DFT results

DFT-HSE06 gives an interstitial N2 molecule in amorphous In-Ga-Zn oxide (In:Ga:Zn = 2:1:1) (remark: a learned potential made the glass; not checked against measurements; a lower hop is often missed; one hop doesn't show how mobile it is) a standard deviation over sites beside voids of the lowest single-hop barrier (charge 0, N2 moves to another place) of 1.27 eV.